Crystal; Symmetry; Case; Method; Remark; Result
SiAs₄Se₈; No. 216; (100) facet; RPBE; relaxed again to a volume 10% larger than its try's; adsorption energy of H by RPBE 0.92 eV
FeNi₈; No. 139; (301) facet; RPBE; -; "adsorption energy of H by RPBE -0.404 eV; adsorption energy of CO by RPBE -1.49 eV; adsorption energy of H less that of CO by RPBE 1.09 eV"
LaMg3Sb3; R-3; (11-23) surface; RPBE; -; "adsorption energy of H by RPBE 0.96 eV; adsorption energy of OH by RPBE -0.16 eV; adsorption energy of H less that of OH by RPBE 1.12 eV"
Ta₄MoC₄; No. 87; (310) facet, slab: large; RPBE; -; adsorption energy of H by RPBE -0.48 eV
HfTa₂N₄; No. 63; (023) facet; RPBE; -; adsorption energy of H by RPBE -0.928 eV
Sc₂SbTe; No. 166; (101̄4) facet, slab: large; RPBE; -; "adsorption energy of H by RPBE 0.287 eV; adsorption energy of CO by RPBE -0.67 eV; adsorption energy of H less that of CO by RPBE 0.95 eV"
NiAs-type ScTe; No. 194; (101̄0) facet; RPBE; -; "adsorption energy of H by RPBE -0.39 eV; adsorption energy of OH by RPBE -1.75 eV; adsorption energy of H less that of OH by RPBE 1.36 eV"
ZnCr₂O₄; No. 227; (100) facet; RPBE; -; "adsorption energy of H by RPBE -0.43 eV; adsorption energy of Cl by RPBE -1.50 eV; adsorption energy of H less that of Cl by RPBE 1.07 eV"
Th3Si2; P4/mbm; (201) surface; RPBE; -; adsorption energy of H by RPBE -0.76 eV
Zr5Sn3P; P63/mcm; (10-10) surface, slab: large; RPBE; -; adsorption energy of H by RPBE -0.757 eV
Nb₅Se₂S₂; No. 12; (001) facet; RPBE; -; adsorption energy of H by RPBE -0.03 eV
ThCr2Si2-type SrCo₂Si₂; -; (001) facet; RPBE; -; adsorption energy of H by RPBE -0.29 eV